DFT results

compound  method  Rh-H distance in the transition state (breaking bond) [Å]  magnitude of the transition state's imaginary frequency (rigid slab) [cm-1]  net Bader charge on the adsorbate in the transition state [e]  zero-point correction to the forward barrier [eV]
the reaction RhHCl2* → RhCl2* + H* on Rh(111)  rev-vdW-DF2  1.99  229  -0.56  -0.03